DFT results

## tetragonal Nb1 Si4 W1 [#141]
PBEsol results
average volume per atom: 13.9 Å^3/atom

## rhombohedral Ge3 Si1 [#160], neutral silicon interstitial (Si_i), Ge-rich environment, 28 atoms per supercell
PBEsol results
defect formation energy: 3.26 eV

## B1 potassium fluoride(1 1 0) slab, slab thickness = 7.5 Å
HSE06@PBE results
EA: 0.77 eV

## orthorhombic Hg2 K1(1 1 0) slab [#74], slab thickness = 4.3 Å
LDA results
remark: doubtful
average DOS within approximately ±0.2 eV of the Fermi level: 0.589 states/eV per atom

## hexagonal NiSe [P63/mmc], Fe substituting for Ni, 1 in 16
PBEsol results
average DOS within approximately ±0.4 eV of the Fermi level: 0.727 states/eV per atom
degree of spin polarisation around EF: -6.28 %
net spin magnetisation per cell: 1.634 μB
highest spin moment of any atom: 1.441 μB

## cubic Ge3N4 (trigermanium tetranitride) [#220]
SevenNet-0 (machine-learned potential) results
ΔEf: -0.06 eV per atom
expt.: Ge3N4 (phase not stated): formation enthalpy -65.27 kJ/mol, or -0.09664 eV/atom (298 K)

## Si4GeC3 [P-43m], N substituting for C, 16.7% N
r²SCAN results
length of lattice vector a: 4.641 angstrom
avg. dopant–NN distance (4 neighbors): 1.979 angstrom
volume change per atom: -1.197 %

## SnSTe [P3m1], sheet, 1 layer
r2SCAN+D3(BJ) results
remark: doubtful
workfunction: 4.97 eV

## 4H-germanium, neutral germanium vacancy (VGe) (site 2 of 2), relative to the pure elements, supercell of 32 atoms
PBEsol results
remark: doubtful: it includes the strain energy of another functional's geometry
defect formation energy: 2.48 eV

## WS2 (tungsten(IV) sulfide), 2D sheet
PBE results
ionization potential (IP): 5.72 eV

## MgCdSe2 [P3m1], (11-20) surface, 4.3 Å film
PBE results
mean NN distance: 2.547 angstrom
separation of the film's two opposite outermost atomic planes: 2.652 angstrom
shortest nearest-neighbor distance: 2.521 angstrom

## rhombohedral I6 Pb1 Sn1 [#146]
HSE06@PBE results
theoretical band gap Eg: 1.32 eV

## K4SnTe4 [P-43m], As substituting for Te, 25% As
LAK results
net spin magnetisation per cell: 1 μB
highest spin moment of any atom: 0.377 μB

## trigonal Cd1 Ni1 Sn2 [#164]
vdW-DF2 results
average DOS within approximately ±0.2 eV of the Fermi level: 0.531 states/eV per atom
avg. Fermi velocity vF: 6.649 10⁵ m/s

## cubic Ag2 Al1 Sc1(1 1 0) slab [#225], slab thickness = 9.2 Å
PBEsol results
surface energy: 1.37 J m-2

## NaBi3 [P63/mmc], neutral Bi vacancy, 24-atom cell
PBEsol results
average DOS within approximately ±0.4 eV of the Fermi level: 0.456 states/eV per atom

## orthorhombic Ag5 Zn3 [#38]
LAK results
remark: doubtful: it includes the strain energy of another functional's geometry
ΔE_mix vs. P63/mmc Zn and P63/mmc Ag: 34.49 meV/atom

## rhombohedral Al1 In1 N1 Sb1 [#160]
PBE results
remark: doubtful
avg. Fermi velocity vF: 3.972 10⁵ m/s

## orthorhombic Br1 Cl1 In2 O2 [#25]
LDA results
average volume per atom: 19.6 Å^3/atom

## hexagonal C2 Nb1 Ta1 [#187], substitutional molybdenum on the niobium site (MoNb), 1 of 8 replaced
PBEsol results
substitutional energy: 1.05 eV

## Hf4CN3 [Cmmm]
r²SCAN results
average DOS within approximately ±0.4 eV of the Fermi level: 0.238 states/eV per atom

## monoclinic Cd1 S1 Te2 Zn2 [#8], neutral missing sulfur atom (VS), relative to the pure elements, supercell of 36 atoms
r²SCAN results
defect formation energy: 3.24 eV

## orthorhombic TiB (titanium monoboride) [#62], (0 0 1) slab, slab thickness = 9.0 Å
PBE results
workfunction: 3.65 eV

## hexagonal InS (indium(II) sulfide) [#194], 2D sheet, 1L
PBE+D3(BJ) results
ionization potential (IP): 6.40 eV

## rhombohedral Cd3 Mg1 Te4 [#160], substitutional indium on the cadmium site (InCd) (site 2 of 3), 1 of 12 replaced
PW91 results
remark: doubtful: it includes the strain energy of another functional's geometry
substitutional energy: 0.85 eV

## Ru2Rh4CoPtAl8 [I4mm]
PET-OMat-S (machine-learned potential) results
ΔEf: -0.92 eV per atom

## triclinic Cd1 Ge1 O7 Si1 Sn1 [#1]
MACE-MPA-0 (machine-learned potential) results
transverse elastic wave velocity in the polycrystal: 3.202 km/s
ΘD (elastic): 455.5 K

## tetragonal InTe (indium(II) telluride) [#140], substitutional bromine on the tellurium site (BrTe), (001)-oriented, in-plane biaxial strain of +1%, 1 of 16 sites doped
PET-OMAD-S (machine-learned potential) results
substitutional energy: -0.51 eV

## hexagonal RbMnBr3 (rubidium manganese tribromide) [#194], (10-10) slab, slab thickness = 13.2 Å
PET-OMat-S (machine-learned potential) results
surface energy: 0.05 J m-2

## trigonal B4 Nb1 Ti1 [#164], neutral missing boron atom (VB), relative to the pure elements, supercell of 54 atoms
PET-OMat-S (machine-learned potential) results
defect formation energy: 1.86 eV

## half-Heusler ScNiSb [F-43m], neutral Ni-on-Sb antisite, 24-atom cell
PBEsol results
theoretical electronic gap between occupied and empty levels: 0.000 eV

## trigonal Ga2 In2 Se3 Te1 [#156]
PBE+D3(BJ) results
length of lattice vector a: 3.961 angstrom
length of lattice vector c: 16.57 angstrom